Computed values

## Zn$_3$FeTa$_2$N$_6$ (space group P2$_1$)
r2SCAN results
G: 51 GPa
Young's modulus (Y): 139 GPa